{"formula": "ilmenite MgTiO3", "xc": "G0W0@r2SCAN, with spin-orbit coupling where it matters, averaged at 300 K, over all directions", "mean hole mass by G0W0 [mₑ]": 4.08}
{"formula": "Mg2ZnP2", "sg": "P3m1", "case": "start: r²SCAN, carriers: holes", "xc": "G0W0@r2SCAN, with spin-orbit coupling where it matters, averaged at 300 K", "mean hole mass by G0W0 [mₑ]": 0.52}
{"formula": "Ca2BiH", "sg": "P4/nmm", "xc": "G0W0@r2SCAN, with spin-orbit coupling where it matters, averaged at 300 K, over all directions", "mean hole mass by G0W0 [mₑ]": 0.409}
{"formula": "Ga2SiS", "sg": "I-42d", "case": "start: r²SCAN, carriers: holes", "xc": "G0W0@r2SCAN, with spin-orbit coupling where it matters, averaged at 300 K, over all directions", "mean hole mass by G0W0 [mₑ]": 0.81}
{"formula": "rhombohedral CdSnO3", "xc": "G0W0@r2SCAN, with spin-orbit coupling where it matters, averaged at 300 K, over all directions", "mean hole mass by G0W0 [mₑ]": 3.28}
{"formula": "Pb3Ga3SbSi2O14", "sg": "P321", "xc": "G0W0@r2SCAN, with spin-orbit coupling where it matters, averaged at 300 K, over all directions", "mean hole mass by G0W0 [mₑ]": 1.65}
{"formula": "AgGaGeSe4", "sg": "I-4", "xc": "G0W0@r2SCAN, with spin-orbit coupling where it matters, averaged at 300 K, over all directions", "mean hole mass by G0W0 [mₑ]": 1.177}
{"formula": "Bi2TiO5", "sg": "Cmc2_1", "xc": "G0W0@r2SCAN, with spin-orbit coupling where it matters, averaged at 300 K, over all directions", "mean hole mass by G0W0 [mₑ]": 1.98}